DFT results

## zinc-blende GaP (space group F-43m), vacancy of P next to interstitial H, charge 0, C2v symmetry, atom: the defect's H, with 2 Ga as neighbours
r2SCAN results
remark: the cell may be too small; may depend on the cell's size and k-points
bond angle Ga-H-Ga: 160 degrees